Calculated properties

According to hybrid DFT (HSE06), Ta5VCo10 (Immm) has a magnetic moment of 0.54 μB per atom.
At the PBEsol+SOC level, tetragonal HoRu2Ge2 (I4/mmm, No. 139) shows a magnetic moment of 0.71 μB per atom.
At the MS1 level, a tetragonal CrPd4(001) slab (I4/m, No. 87) (5.8 Å thick film) (remark: not the ground state) shows a magnetic moment of 0.66 μB per atom.
At the DFT-PBEsol level, an orthorhombic TiMn2Ga3(100) slab (Cmmm, No. 65) (7.6 Å thick film) (remark: doubtful) shows a magnetic moment of 0.77 μB per atom.
According to HSE06+D3(BJ), triclinic NiPdF10 (P-1, No. 2) has a magnetic moment of 0.17 μB per atom.
According to DFT (LDA), a monoclinic PdNi4(100) slab (C2/m, No. 12) (10.8 Å thick film) has a magnetic moment of 0.59 μB per atom.
At the DFT-PBEsol level, a monoclinic RbFeS2(001) slab (C2/c, No. 15) (7.2 Å thick film) shows a magnetic moment of 0.58 μB per atom.
According to DFT (r2SCAN), tetragonal Fe2Co2Ni (I4mm, No. 107) has a magnetic moment of 1.99 μB per atom.
At the DFT (LDA) level, monoclinic OsAlO4 (P2_1/c, No. 14) shows a magnetic moment of 0.08 μB per atom.
According to DFT (r2SCAN), scheelite-type UGeO4 has a magnetic moment of 0.33 μB per atom.
According to DFT-PBEsol, a (001)-cut slab of Ni4ZnO5 (slab thickness ca. 7 Å, Miller indices {110} referred to the underlying cubic lattice) (remark: not the ground state) has a magnetic moment of 0.52 μB per atom.
At the TM level, the (100) surface of K2MnI5 (I4mm) (4.2 Å film) shows a magnetic moment of 0.50 μB per atom.
According to DFT (LDA), a triclinic FeCo4Ni7(001) slab (P-1, No. 2) (12.0 Å thick film) has a magnetic moment of 1.14 μB per atom.
At the DFT (r2SCAN) level, the (10-11) surface of Co2Al3 (R-3m) (9.4 Å film) shows a magnetic moment of 0.48 μB per atom.
At the DFT-PBEsol level, tetragonal TiMnCo2 (P4/mmm, No. 123) shows a magnetic moment of 1.21 μB per atom.
At the DFT-PBEsol level, a (110)-cut slab of W2IrRh (~8 Å thick, outermost Rh replaced by Co) shows a magnetic moment of 0.05 μB per atom.
According to HSE12, a tetragonal RuCo2Al3(110) slab (P4/mmm, No. 123) (4.1 Å thick film) (remark: doubtful) has a magnetic moment of 0.57 μB per atom.
According to DFT (r2SCAN), a trigonal V2SnO6(11-20) slab (P-31m, No. 162) (7.3 Å thick film) has a magnetic moment of 0.00 μB per atom.
At the HSE12s level, a (110)-cut slab of NiFe (t_film ≈ 10 Å, surface ∥ parent {110}_cubic, outermost Fe → Co) shows a magnetic moment of 1.98 μB per atom.
At the DFT (r2SCAN) level, trigonal Nd2O2S (P-3m1, No. 164) (remark: doubtful: the cell isn't fully relaxed) shows a magnetic moment of 1.20 μB per atom.
At the DFT-PBEsol level, an orthorhombic Gd2B3C2(010) slab (Cmmm, No. 65) (13.6 Å thick film) shows a magnetic moment of 2.02 μB per atom.
According to DFT-PBEsol, LiFeSi2O6 pyroxene (C2/c, No. 15) (remark: not the ground state) has a magnetic moment of 0.50 μB per atom.
At the DFT (r2SCAN) level, a tetragonal ScMnGe(001) slab (P4/nmm, No. 129) (6.7 Å thick film) shows a magnetic moment of 1.28 μB per atom.
According to DFT-PBEsol, the (110) surface of PdNi3 (P4/mmm) (3.6 Å film) has a magnetic moment of 0.62 μB per atom.